Calculated properties

compound & case & theory & remark & Fermi level above the 4H-SiC VBM at which charge states -1 and -2 have equal formation energy [eV] \\
\hline
a Si vacancy near the interface of nitrided SiO2 on the polar faces of 4H-SiC & 3.2 Å into the 4H-SiC from interface 1, the Si face, (0001), of 4H-SiC against nitrided SiO2, at a site bonded to 4 C & HISS & one site in one model; a metastable level in HSE06; the same calculation in HSE06 missed its lab check & 2.58 \\